DFT results

YZr3 (space group P4/mmm, No. 123) | HSE06 | lowest Γ-point phonon frequency excluding acoustic modes (imaginary reported as negative) 72.20 cm-1